DFT results

Si3C2Ge (I-4m2) by DFT-r2SCAN => V/N 13.2 Å^3/atom
Al4TiO8 (C2/m) by DFT-r2SCAN => V/N 10.2 Å^3/atom
Hg3SSe2 (P3m1) by DFT-r2SCAN => V/N 28.4 Å^3/atom
B5N3P2 (Imm2) by PET-MAD-S 1.6 (machine-learned potential) => V/N 8.0 Å^3/atom